DFT results

- gaseous MnBr(CO)4⁺, sextet, cation of: bromotetracarbonylmanganese: ωB97X-D3(BJ) d(Mn–Br) 2.318 angstrom, distance from central Mn to ligand C 2.399 angstrom, narrowest Br–Mn–C angle 103 deg, largest Br–Mn–C bond angle 105 deg, smallest ∠(C–Mn–C) 86 deg, maximum C-Mn-C angle 153 deg
- Pca2_1 HfO₂ (110) slab in vacuum (8 cation layers), polar axis: c, in-plane lattice: relaxed, reference area: as cut, adsorbates: none: r2SCAN+rVV10 (remark: not checked against measurements) layer-averaged bond length for cation layer 1 (layer 1 outermost, both faces averaged) 2.062 angstrom, layer-averaged bond length for cation layer 2 (layer 1 outermost, both faces averaged) 2.128 angstrom, layer-averaged bond length for cation layer 3 (layer 1 outermost, both faces averaged) 2.128 angstrom, layer-averaged bond length for cation layer 4 (layer 1 outermost, both faces averaged) 2.133 angstrom
- cyclo[C(CH2CH3)CH2CH2CH2CH2] adsorbed on Si-terminated CoSi2(111): optB88-vdW//rev-vdW-DF2 (remark: the same calculation in rev-vdW-DF2 missed its lab check) formation energy ΔEf with respect to gaseous CH₄ and H₂ 4.43 eV
- heavily selenium-doped GaAs (F-43m, 1.4×10²¹ dopant atoms/cm³ on 6.25% of the arsenic sites), periodically doped with neutral impurities, r2SCAN cell parameters from before doping, excluding SOC: HSE06 on r2SCAN geometries (remark: not checked against measurements; the sampled k-points may miss some valleys) EF − EC (undoped host with the same number of electrons in jellium) 0.833 eV
- the reaction MoOI4* → MoI4* + O* on Si-terminated tetragonal MoSi2(112): r2SCAN+rVV10//rev-vdW-DF2 (remark: this method puts whole depositions too far uphill; the surface itself rearranges) ΔE of reaction with adsorbates at infinite separation -0.15 eV
- Si-precovered Ir(111) (16.5 Si per nm²) with adsorbed H₂, periodic surface cell of 1.03 square nanometres: rev-vdW-DF2 (remark: this method missed its lab check on clean surfaces; the surface itself rearranges; the layer has a lower arrangement that the search missed; the layer is metastable) chemisorption or physisorption energy (negative if bound) -0.11 eV, adsorption energy penalty vs. the clean surface (positive = weaker binding) -0.07 eV
- a-InGaZnO₄ obtained at a quenching rate of 270 K ps⁻¹, Ga atom (bonded to 4 O; 3.54 Å from the defect) at an O vacancy holding one H (charge +1; as H on metal; the missing O was bonded to 2 In, 1 Ga and 1 Zn; nearest metals In at 2.0 Å, Zn at 2.2 Å, In at 2.8 Å, Ga at 3.3 Å and Ga at 3.5 Å): LAK on r2SCAN geometries (remark: such values missed their lab check; a learned potential made the glass; includes a lasting rearrangement of the glass) ⁷¹Ga QCC (C_Q) 18.2 MHz
- Mo3Si (space group Pm-3n), interstitial H, most stable site, H taken from H2 gas: r2SCAN+rVV10 on rescaled r2SCAN geometries (remark: not checked against measurements) energy of solution ΔE_sol (ZPE not included) 1.01 eV, heat of solution with the ZPE correction calculated in r2SCAN 1.15 eV
- B1 MgO, V_Mg–V_Mg, charge -2, spin 1, about D2h symmetry, nucleus: O with 4 Mg at 2.04 to 2.11 Å, with the most spin, mean of 2 alike: r2SCAN on HSE06 geometries (remark: in a test radical the isotropic part was over 25% off the all-electron value) isotropic hyperfine parameter a for ¹⁷O -42.7 MHz, oxygen-17 anisotropic hyperfine constant b, defined by A∥ = a + 2b -54.9 MHz
- gaseous PH: ωB97M-V//PBE0-D3(BJ) ground-state spin multiplicity 3
- NiSi (space group Pnma, orthorhombic), randomly distributed Ni vacancies, defect-to-lattice-site ratio 12.0:100, corresponding to 24% of the nickel positions: PBEsol (remark: a cell changed shape, which a film might not allow) rms displacement u_rms of atoms from their lattice sites 0.24 angstrom, largest principal strain against the perfect crystal at equal volume (in any cell, uncertain by up to 2 points) 6.3 %
- gaseous H2Se, name: hydrogen selenide: B2GP-PLYP-D3(BJ)//ωB97X-D3(BJ) VIE 9.72 eV